First-principles data

Crystal  Space group  System  Method  Remark  Result
Ag1 Cu1 Hg1 I4  P222, No. 16  -  GFN1-xTB (tight binding)  -  hole mass (harmonic mean over directions) 1.568 m_e; shear modulus (Hill average) 8.64 GPa; Young's modulus (Hill average) 22.23 GPa; Poisson's ratio (Hill average) 0.287; longitudinal speed of sound in a polycrystal 2.242 km/s
GeBi2Sb2S7  P3m1  -  rev-vdW-DF2  -  hole mass (harmonic mean over directions) 0.398 m_e
rubidium hexafluorogermanate  P-3m1, No. 164  -  DFT-PBE  doubtful  hole mass (harmonic mean over directions) 8.909 m_e
Al3PAs2  Cmc21  -1.5% uniaxial strain along [010]  DFT-PBEsol  -  hole mass (harmonic mean over directions) 0.334 m_e; energy relative to the unstrained cell 1.712 meV/atom; uniaxial stress, positive in tension -1.654 GPa